{"compound": "Hf2OsZn", "space_group": "Fm-3m", "system": "partner: sapphire(0001), face: (1 1 0)", "method": "r²SCAN", "work of adhesion on sapphire(0001) (r2SCAN) [J/m^2]": 1.42, "r2SCAN ratio of work of adhesion on sapphire(0001) to work of cohesion": 0.39, "γ_int with α-Al₂O₃(0001) (r2SCAN) [J/m^2]": 2.28}